Computed values

GGA-PBEsol run on Li₃NbO₄ (lithium orthoniobate) [#31] (remark: doubtful) finished: orientationally averaged effective hole mass (harmonic average) = 3.548 m_0
vdW-DF-C09 run on CdZnLi₂Rb₂Se₄ [#21] finished: orientationally averaged effective hole mass (harmonic average) = 0.499 m_0, mixing energy relative to RbLiZnSe₂ and RbLiCdSe₂ in the I4̄m2 structure = -1.715 meV atom⁻¹
TASK run on CoAgF₄ [#65] (remark: not the ground state; doubtful) finished: orientationally averaged effective hole mass (harmonic average) = 2.101 m_0
r²SCAN+D4 run on BSi₂P [#122] finished: orientationally averaged effective hole mass (harmonic average) = 0.285 m_0
GGA-PBEsol run on NbTaCs₆Po₈ [#215] finished: orientationally averaged effective hole mass (harmonic average) = 0.857 m_0, mixing energy relative to Cs₃TaPo₄ and Cs₃NbPo₄ in the I4̄3m structure = 0.021 meV atom⁻¹
LDA run on Zn₄HgS₂Te₃ [#8] (remark: doubtful) finished: orientationally averaged effective hole mass (harmonic average) = 0.477 m_0
GGA-PBEsol run on TiLiNaTeO₆ [#146] (remark: doubtful) finished: orientationally averaged effective hole mass (harmonic average) = 3.658 m_0
rVV10 run on Pb₂SrI₆ [#12] finished: orientationally averaged effective hole mass (harmonic average) = 0.794 m_0